G0W0 from r2SCAN run on Pt2Mo-type Ni2V, start: r²SCAN finished: Fermi-level renormalisation factor Z from single-shot GW on r²SCAN = 0.63, Fermi-level band narrowing in r2SCAN-based single-shot GW = 21 %, occupied band width W_occ (G0W0 starting from r²SCAN) = 9.32 eV